InAl7N8 (space group Cm), Be on Al's site, an ordered alloy, on the 4b site with 4 N neighbours at a mean 1.89 Å, with the pure elements as reservoirs by r2SCAN with HSE06 band edges (remark: not checked against measurements) => defect formation energy E^f for a mid-gap Fermi level 2.21 eV, q minimizing the formation energy E_f(q) at EF = Eg/2 above the VBM -1 e
bare W(110) surface, reaction MoCl5 → MoCl4* + Cl* at a full inhibitor layer of benzotriazole (bound by benzotriazole → C6H5N3*; 2.0 per nm²), 1.48 nm² surface unit cell by r2SCAN+rVV10 (remark: an unconfirmed saddle; the inhibitors move aside, over an unknown barrier) => transition-state Bader charge of the reacting Mo atom 1.01 e, transition-state Bader charge of the reacting Cl atom -0.60 e
pair of neutral Be and Bi atoms in vacuum, lowest unrestricted SCF solution located by scalar-relativistic r2SCAN => ⟨S**2⟩ at r = 0.15 Å 0.75, ⟨S**2⟩ at r = 0.2 Å 0.75, ⟨S**2⟩ at r = 0.25 Å 0.75, ⟨S**2⟩ at r = 0.3 Å 0.75, ⟨S**2⟩ at r = 0.35 Å 0.75, ⟨S**2⟩ at r = 0.4 Å 0.75
an isolated pair of neutral B and S atoms, lowest electronic state found, classical scattering by the repulsive part of the potential, by centre-of-mass energy by scalar-relativistic MP2 (remark: not checked against measurements) => elastic momentum-transfer cross section Qm at 100 eV 1.87 Å², elastic momentum-transfer cross section Qm at 300 eV 0.906 Å², elastic momentum-transfer cross section Qm at 1000 eV 0.364 Å², elastic momentum-transfer cross section Qm at 3000 eV 0.130 Å²
amorphous indium gallium oxide with an atomic In:Ga ratio of 1:1, O atom (bonded to 2 In and 1 Ga; 3.79 Å from the defect) at interstitial H (charge -1; as a hydroxyl; nearest metals In at 2.7 Å, In at 2.7 Å, Ga at 2.9 Å, In at 3.0 Å and In at 3.0 Å) by r2SCAN meta-GGA (remark: not checked against measurements; a learned potential made the glass; metals trap two of the electrons, and in HSE06 such forms are almost never as stable as charge +1; without the cell's charged background, about 0.2 eV higher per unit of positive charge; with the core hole its sign may differ) => initial-state chemical shift of the O 1s binding energy from its mean in the defect-free film -0.46 eV, initial-state O 1s core-level binding energy shift relative to the same atom in the defect-free structure 0.15 eV
Mo(OH)_ads → Mo_ads + OH_ads on molybdenum (111) by RPBE//rev-vdW-DF2 => forward activation barrier from the adsorbed reactant 0.62 eV
trinickel aluminide (space group Pm3̄m), Bᵢ diffusion, rate-limiting transition state for 3D diffusion, B with 4 Ni and 2 Al neighbors by r2SCAN meta-GGA (remark: run without spin, though r2SCAN would give the crystal moments) => nearest B–Ni separation 1.76 angstrom, nearest B–Al separation 2.22 angstrom, separation of the boron atom from the closest ideal B-neighboring nickel lattice site 1.26 angstrom, jump length of B 2.49 angstrom
the reaction SiH(CH3)3* → SiH(CH3)2* + CH3* on Ru(0001) by rev-vdW-DF2 (remark: it probably has a faster way to split) => dTS(Si-C), breaking bond 2.06 angstrom, ν_imag of the transition state (magnitude, slab frozen) 191 cm⁻¹, total net Bader charge of the adsorbed species in the TS geometry -0.07 e, ZPE correction to Ea,fwd -0.08 eV